Computed values

compound & system & theory & remark & shortest Ta-N bond distance [Å] & maximum Ta–N bond length [Å] & r(Ta_surf–Pt_ads) [Å] \\
\hline
bare cubic TaN(100), distorted & surface Ta atom (bonded to 5 N, and to Pt of the adsorbate; 0.5 Å below the adsorbate-free surface's top heavy atom) beside intact adsorbed Pt(MeCp)Me3, coverage 0.65 per nm² & r²SCAN+rVV10 & the thin slab distorts; the surface is metastable, as it has a lower form; partly dissociated, with a bond stretched by over 18% & 2.14 & 2.31 & 2.65 \\